Computed values

[r2SCAN+rVV10] substrate-free Hf0.5Zr0.5O2 film 6 cation layers thick, cut parallel to the (010) plane of the monoclinic P21/c crystal, Hf and Zr on alternate atomic planes, top and bottom surfaces each with 2 × (2 F in place of one O) per 27 Å² cell (remark: not checked against measurements; the k-mesh can miss a band edge): electron affinity (E_vac − bulk EC), higher-E_vac face = 4.78 eV, bulk-referenced electron affinity (lower-vacuum-level side) = 3.95 eV
[HSE06-D3(BJ)//r2SCAN+rVV10] (0001) surface of InN, hydrogen-terminated away from the reaction site, reaction OH* + H* → O* + H2(g) (elimination from an adsorbed fragment; the group's H leaves with the other site's H) at two neighbouring top atoms (In-OH and In-H), H coverage of 3/4 monolayer, surface supercell of 1.30 nm² (remark: not checked against measurements; the surface rearranged as it relaxed): reaction energy to the separated products = 1.25 eV, ΔE(ads. products), pre-desorption reaction energy = 1.10 eV, energy required to desorb the gaseous product = 0.15 eV
[HSE06-D3(BJ)//r2SCAN+rVV10] Ge(100)-(2×1):H with one H per dimer atom, etch step (*Ge)2(*GeH)Ge• + SF4(g) → (*Ge)2(*GeH)GeF + SF3(g) (the dangling bond taking F from SF4), A_cell = 1.28 nm² (remark: its k-points omit Γ, so the gap may be too wide): theoretical E_gap (thin slab, incl. surface states, before reaction) = 1.09 eV, vacuum-aligned HOMO level of the starting slab = -5.11 eV, lowest unoccupied level of the slab relative to the vacuum level before reaction = -4.02 eV, theoretical transition-state bandgap of the thin slab with surface states = 1.09 eV
[r2SCAN] amorphous Ga-Zn oxide (Ga:Zn = 2:1), O atom (bonded to 1 Ga and 2 Zn; 3.39 Å from the defect) at interstitial H (charge -1; as a hydroxyl; nearest metals Zn at 2.2 Å, Zn at 2.5 Å, Ga at 2.5 Å, Ga at 2.7 Å and Ga at 2.7 Å) (remark: not checked against measurements; a learned potential made the glass; the structure isn't a minimum in HSE06; metals trap two of the electrons; includes a lasting rearrangement of the glass; without the cell's charged background, about 0.2 eV higher per unit of positive charge; with the core hole its sign may differ): initial-state O 1s core-level binding energy shift relative to the O average in the defect-free film = -0.67 eV, defect-induced initial-state shift in the O 1s binding energy of the same atom = -0.42 eV
[RPBE//rev-vdW-DF2] the reaction Al(CH3)3* → Al(CH3)2* + CH3* on Al/Sc-terminated Al3Sc(111) precovered with 2.5 Me-amd per nm², 2.03 nm² cell, Me-amd: N,N'-dimethylacetamidinate (remark: this method puts whole depositions too far uphill; the layer rearranges into a higher form than its reference, and a lower one may exist): energy change of the surface reaction, each species adsorbed on its own = 0.83 eV
[PBEsol on rescaled r2SCAN geometries] IrSi in No. 62, fluorine interstitial, F at its most stable position, relative to F2 gas (remark: not checked against measurements): solution energy without ZPE correction = 0.71 eV, energy of solution corrected for zero-point vibrations using r2SCAN frequencies = 0.75 eV
[transition-state theory on ωB97M-V//r2SCAN+rVV10] α-cristobalite SiO2(101) with 4.9 single Si-OH groups per nm², reaction O-Cu(acac)* + HCOOH → O-Cu(O2CH)* + Hacac (co-reactant's ligand exchange; following O-H* + Cu(acac)2 → O-Cu(acac)* + Hacac; the grafted Cu is bonded to one O of the surface), in-plane supercell area 1.63 nm² (remark: r2SCAN+rVV10 missed its lab check on barriers; a higher saddle may lie on the way; the products lie above the transition state): base-10 logarithm of the rate constant (s⁻¹) at 100 °C, with the adsorbed state as the initial state = -0.4, base-10 logarithm of the rate constant (s⁻¹) at 200 °C, with the adsorbed state as the initial state = 2.5, base-10 logarithm of the rate constant (s⁻¹) at 300 °C, with the adsorbed state as the initial state = 4.4, base-10 logarithm of the rate constant (s⁻¹) at 400 °C, with the adsorbed state as the initial state = 5.7
[r2SCAN] amorphous In-Ga-Zn oxide (In:Ga:Zn = 1:2:1), Zn atom (bonded to 3 O; to 4 O without the defect; 2.72 Å from the defect) at an O vacancy holding two H (charge 0; as two H on metals; the missing O was bonded to 2 Ga and 1 Zn; nearest metals Ga at 1.7 Å, Zn at 2.6 Å, Ga at 2.6 Å, Ga at 3.1 Å and Ga at 3.1 Å) (remark: such values missed their lab check; a learned potential made the glass; includes a lasting rearrangement of the glass): C_Q (e²qQ/h) of ⁶⁷Zn = 44.5 MHz, EFG tensor asymmetry = 0.18
[ωB97M-V/SMD//B3LYP-D4] second intermediate species formed when an aqueous OH⁻ ion breaks the silicon–germanium bond of the SiGe model compound Si(OH)F2-GeH3, 3 further explicit waters, etchant at 1 mol/L, associative path; at this point: with the bond broken and a new group on the center: IAO atomic charge at the Si centre = 2.05 e, IAO partial charge of the leaving germanium atom = -0.34 e
[r2SCAN+rVV10//rev-vdW-DF2] the reaction SiHCl3* → SiHCl2* + Cl* on Si-terminated tetragonal MoSi2(112) precovered with 14.5 F per nm², 1.24 nm² cell (remark: the same calculation in rev-vdW-DF2 missed its lab check on clean surfaces' barriers; the layer has a lower arrangement that the search missed; the surface itself rearranges; the layer rearranges into a higher form than its reference, and a lower one may exist; may include a further rebuilding of the surface): saddle-point energy with respect to the gaseous reactant = 2.93 eV, ΔETS relative to the clean surface (gas-phase reference for both) = 2.64 eV
[PBEsol] Cu cluster with 5 atoms on θ-TaN(0001), the next N sites being fully occupied by NH, putative global minimum, unreacted with the surface (remark: the same calculation in r2SCAN+rVV10 missed its lab check; rests on an intact structure that is metastable against reacting with the surface; an idealized termination): energy cost of dividing into two surface-bound clusters with 3 and 2 atoms = 0.99 eV
[RPBE//r2SCAN+rVV10] amorphous ZrF4, reaction Zr* + F* + H2(g) → ZrH* + HF(g) at a top Zr atom (originally bonded to 6 F), 1.39 nm² slab cell (remark: not checked against measurements; one site of one small amorphous model): ΔE_uptake of the ligand = 1.67 eV
[r2SCAN] amorphous Ga-Zn-O with Ga:Zn = 5:1, O atom (bonded to 3 Ga; 3.66 Å from the defect) at interstitial H (charge -1; as a hydroxyl; nearest metals Ga at 2.3 Å, Ga at 2.6 Å, Ga at 2.7 Å, Zn at 3.0 Å and Ga at 3.2 Å) (remark: not checked against measurements; a learned potential made the glass; metals trap two of the electrons; includes a lasting rearrangement of the glass; without the cell's charged background, about 0.2 eV higher per unit of positive charge; with the core hole its sign may differ): initial-state O 1s core-level binding energy shift relative to the O average in the defect-free film = -0.23 eV, defect-induced initial-state shift in the O 1s binding energy of the same atom = 0.26 eV
[r2SCAN] rutile O2Sn in No. 136, vacancy on the tin sublattice, μ_tot(q = 0) = 0 μB, μ_tot(q = -1) = 1 μB, q = 0 in a metastable atomic configuration (remark: the same atoms are lower as another defect; a lower electronic state was found; such values missed their lab check): E_rel (q = 0, from the q = -1 geometry) = 0.79 eV
[optB86b-vdW] an antiparallel bilayer of H-WTe2 on HfS2 in AbC AcA stacking, sites lettered from the bottom, anions in capitals, strained to a common lattice (remark: not checked against measurements; rough, as the gap is nearly or fully closed): electrostatic potential step Δφ across the slab (vacuum above minus below) = 459.3 mV, rigid-layer shear (C) mode frequency = 16.0 cm-1, LB mode frequency (rigid-layer approximation) = 28.7 cm-1
[HSE06 (partly with r2SCAN force constants) + T-matrix and Boltzmann transport] AlN, nickel-for-aluminum substitution, 1 × 10^20 defects per cm^3, each with charge -1 and 2 unpaired electrons, no scattering by free carriers, mean over crystal directions (remark: the same calculation in r2SCAN missed its lab check on dopants that give free carriers; the defect's scattering is probably a little low; leaves out scattering by the defect's spin or reorientation; from a small supercell, whose images affect the defect strongly; the force constants are rough): phonon thermal conductivity at 200 K = 159 W m⁻¹ K⁻¹, phonon thermal conductivity at 400 K = 97.9 W m⁻¹ K⁻¹, phonon thermal conductivity at 600 K = 71.9 W m⁻¹ K⁻¹